Computed values

Pb4Zr3TiO12 (P1) / r2SCAN / Pb 6s PDOS per atom integrated over occupied states 1.8 / occupied Pb 6s band centre relative to the VBM -5.52 eV / Pb 6p PDOS per atom integrated over occupied states 0.9 / occupied Pb 6p band centre relative to the VBM -2.98 eV / Zr 4d PDOS per atom integrated over occupied states 1.8 / occupied Zr 4d band centre relative to the VBM -3.35 eV
SnLa2Br8 (C2/m, monoclinic) / r²SCAN+rVV10 / La 5d PDOS per atom integrated over occupied states 1.6 / La 4f PDOS per atom integrated over occupied states 0.2 / occupied La 4f band centre relative to the VBM -1.92 eV / Sn 5s PDOS per atom integrated over occupied states 2.0 / occupied Sn 5s band centre relative to the VBM -4.81 eV / Sn 5p PDOS per atom integrated over occupied states 1.4